DFT results

Compound; Space group; Functional; Energy of formation [eV per atom]
As1 Ba1 H1 Zn1; P4/nmm; PET-MAD-S 1.6 (machine-learned potential); -0.80